MgSiO3 post-perovskite (Cmcm), Co substituting for Mg, 1 in 6 by mTASK -> cell spin magnetic moment 3.001 μ_B, largest atomic spin magnetic moment 2.754 μ_B
ordered Sn0.5Ge0.5Se0.75Te0.25 (Pm), Sb_Te defect (3-fold site), 1 in 4 by hybrid DFT (HSE06) -> theoretical widest gap in the density of states around EF 0.760 eV, theoretical E_LUMO − E_HOMO 0.000 eV
MnNi4Si5Ge (Cm) by hybrid DFT (HSE06) (remark: doubtful: it includes the strain energy of another functional's geometry) -> energy of mixing ΔE_mix (reference states: MnNi4Ge6 and MnNi4Si6, both in space group I-42m) 2.053 meV atom⁻¹
Mg6Pt2Ag(10-10) surface (P-3m1), 8.0 Å film by HSE12 -> theoretical VBM–CBM gap 0.00 eV
BaPtBiO6 (P312) by DFT (LDA) -> DOS near EF (about ±0.4 eV) 0.614 states/eV per atom
Cu2HgSiSe2Te2 (C2), Sb_Te defect, 1 in 8 by r2SCAN+D4+SOC (remark: doubtful: it includes the strain energy of another functional's geometry) -> substitution energy 0.78 eV
UIr2Ge2(100) surface (P4/nmm), 6.2 Å film by hybrid DFT (HSE06) (remark: not the ground state) -> theoretical VBM–CBM gap 0.00 eV
Sc5Te3 (P-31m), In_Sc defect (5-fold site), 1 in 30 by DFT (r2SCAN) -> cell parameter a 8.548 angstrom, unit cell dimension c 5.818 angstrom, ΔV_atom/V_atom 1.303 %